Computed values

Within PBE, the In₃AlP₄ (010) surface in Cm (6.2 Å thick film) is found to have an electron affinity of 4.63 eV.
the Ga₄AlP₅ (100) surface in I4̄ (17.4 Å thick film) was studied in r2SCAN, where its electron affinity equals 3.48 eV.
Within HSE06@PBE, the (001) surface of ferruccite (NaBF4) in Cmcm (6.9 Å film) is found to have an electron affinity of 1.13 eV.
Within PBEsol, the Ga₃ScAl₂N₆ (101̄0) surface in P31m (14.6 Å thick film) is found to have an electron affinity of 3.76 eV.
Within HSE06, the PbSnTe₂ (112̄0) surface in R3̄m (4.6 Å thick film) is found to have an electron affinity of 3.55 eV.
Within HSE06@PBE, the Al₄P₃As (010) surface in Cm (7.9 Å thick film) is found to have an electron affinity of 4.00 eV.
In the lab, Sb2Se3 (Pnma) shows an electron affinity of 4.15 eV. A 2D slab of Sb₂Se₃ in Pnma (number of layers: 2) was studied in r2SCAN+D3(BJ), where its electron affinity equals 4.18 eV.
the Bi₂Se₃ (100) surface in Pnma (11.6 Å thick film) was studied in LDA, where its electron affinity equals 4.53 eV.
Within HSE06, a neutral tin-on-selenium antisite defect (Sn_Se) (next to 2 Sn and 1 Zr) in a sheet of Sn₂ZrPtS₄Se₄ (supercell size: 36 atoms) (remark: doubtful: the step to a band edge, which was taken from another method's bands, may not hold here) is found to have an electron affinity of 4.72 eV.
A 2D slab of W₂MoS₄Se₂ in Cm (number of layers: 2) was studied in PBE+D3(BJ) (remark: doubtful), where its electron affinity equals 3.87 eV.
Within r2SCAN, a tellurium-for-iodine substitution (Te_I) in a sheet of NbS₂I₂ (Te doping level: 8.33%) is found to have an electron affinity of 4.99 eV.
the AuSbTe₂ (112̄0) surface in R3m (4.1 Å thick film) was studied in PBE, where its electron affinity equals 3.88 eV.
A sheet of 2H-WSSe in P63mc (3 layers) was studied in HSE06@PBE (remark: doubtful), where its electron affinity equals 5.00 eV.
The (110) surface of MgGeAs2 in I-42d (8.4 Å film) was studied in HSE06, where its electron affinity equals 4.13 eV.
A slab model of the (110) surface of GaAlN₂ (approximately 8 Å thick, {100} in cubic notation) was studied in WC, where its electron affinity equals 3.42 eV.
A 2D slab of BiSbS₃ in Cm (1 ML) was studied in LDA (remark: doubtful), where its electron affinity equals 5.44 eV.
In experiments on SiO2 (amorphous), the electron affinity is 0.9 eV (298 K). A (0001)-oriented surface of low quartz (SiO₂) (9.2 Å thick film) was studied in PBE, where its electron affinity equals 4.83 eV.
Measurements on In2O3 (Ia-3) find an electron affinity of 4.5 eV. the corundum-type In₂O₃ (0001) surface in R3̄c (4.9 Å thick film) was studied in PBE0@PBE, where its electron affinity equals 3.77 eV.
the Cs₂GeI₆ (111) surface in Fm3̄m (6.5 Å thick film) was studied in HSE06+D3(BJ), where its electron affinity equals 5.53 eV.
A slab model of the (110) surface of InP (approximately 8 Å thick, with As on the outermost P sites) was studied in r2SCAN, where its electron affinity equals 3.78 eV.
Within PBEsol, the (11-20) surface of BaHfN2 in R3m (3.6 Å film) is found to have an electron affinity of 2.23 eV.
the CdZnS₂ (112̄0) surface in R3m (4.0 Å thick film) was studied in WC, where its electron affinity equals 3.52 eV.
the KNa₂AsO₄ (100) surface in I4̄2m (14.3 Å thick film) was studied in r2SCAN, where its electron affinity equals 2.65 eV.
Within PBE, the perovskite CdSnO₃ (001) surface (8.3 Å thick film) is found to have an electron affinity of 5.95 eV.
Within PBE0@PBE, a (100) film of CsNa2BO3 (about 9 Å thick) is found to have an electron affinity of 1.67 eV.
Within HSE06, a neutral selenium-on-tellurium antisite defect (Se_Te) in a sheet of Sb₂Se₂Te (supercell size: 35 atoms) (remark: doubtful) is found to have an electron affinity of 4.17 eV.
A slab model of the (101) surface of Sc₂BiO₄Br (with a thickness of about 7 Å, orientation given in the ordered crystal's own axes) was studied in PBEsol, where its electron affinity equals 2.61 eV.
the Sc₄InN₅ (010) surface in Immm (4.5 Å thick film) was studied in r2SCAN, where its electron affinity equals 2.50 eV.
Within PBE+D3(BJ), a 2D slab of WMo₂S₆ in Cm (1 ML) is found to have an electron affinity of 4.06 eV.
A sheet of 6H-CdI2 in P-3m1 (2 layers) was studied in vdW-DF, where its electron affinity equals 4.25 eV.
Within LDA, a 2D slab of CdCl₂ in R3̄m (1 ML) is found to have an electron affinity of 4.36 eV.
Within rev-vdW-DF2, the HfTiO₄ (100) surface in C2/m (10.0 Å thick film) is found to have an electron affinity of 4.24 eV.